| crystal | space group | system | theory | max. atomic spin moment m_s [μ_B] |
|---|---|---|---|---|
| VSn2Pt2S10 | P-3m1 | - | r2SCAN+rVV10 | 1.316 |
| tetragonal Cr-Pd-Zn compound CrPd6Zn | P4/mmm | spin spiral, turn angle 120° | DFT (PBEsol) | 2.502 |